First-principles data

Q: What does r²SCAN give for AlB4P3As2 in R3m, no. 160?
A: The volume is 14.1 Å³/atom.

Q: What does r²SCAN give for K2Mg2SbBi in I-4m2?
A: The mean electron effective mass is 0.13 m_e.

Task: estimate the r²SCAN result for ZnPb3SSe3 in Cm, no. 8 (remark: doubtful).
Answer: mean electron effective mass 0.41 m_e

Q: What does TM give for Zn2PdAgTi8 in I4/mmm, no. 139?
A: The density of states within about 0.4 eV of the Fermi level is 0.726 states/eV per atom.